Calculated properties

[PBEsol ΔSCF on r2SCAN+rVV10 geometries] dimerized Ge(100) (2×1) with a monolayer of H, one on each dimer atom, C atom (in CH3; bonded to 3 H, and to Ge of the surface) of reacted InMe3 (split into C2H6In (on Ge) and CH3 (on Ge)), surface coverage 0.78 nm⁻² (remark: its lab check passed, but had no case like this; other products may be lower): C 1s binding energy (referenced to the vacuum level of the adsorbate-free surface, calibrated to one measured line) = 289.06 eV
[r2SCAN ΔSCF on r2SCAN+rVV10 geometries] clean monoclinic HfO2(001) slab, C atom (in C3H7O; bonded to 3 H and C; one of 2 alike) of reacted iPrOH (split into C3H7O (on Hf) and H (on O)), surface coverage 0.95 nm⁻² (remark: its lab check passed, but had no case like this; the surface is metastable, as it has a lower form; other products may be lower): C 1s binding energy (referenced to the vacuum level of the adsorbate-free surface, calibrated to one measured line) = 290.03 eV